When the V_B–S_N pair in c-boron nitride (charge +1, spin 1/2, about Cs symmetry, nucleus: B with 3 N at 1.53 to 1.55 Å and 1 S at 1.89 Å, 3.08 Å from the atom with the most spin) is calculated with HSE06 (remark: may be spin-contaminated; in a test radical the isotropic part was over 25% off the all-electron value), the isotropic ¹¹B hyperfine coupling constant is -21.8 MHz and the b(¹¹B) (A∥ = a + 2b) is -4.85 MHz. We ran HSE06 on the B_C–B_C pair in cubic diamond (carbon) (charge -1, spin 1/2, about D3d symmetry, nucleus: B with 3 C at 1.56 Å and 1 B at 1.77 Å, part of the defect and with the most spin, mean of 2 alike) (remark: in a test radical the isotropic part was over 25% off the all-electron value) and found that its isotropic ¹¹B hyperfine coupling constant is 31.1 MHz and its b(¹¹B) (A∥ = a + 2b) is 29.8 MHz.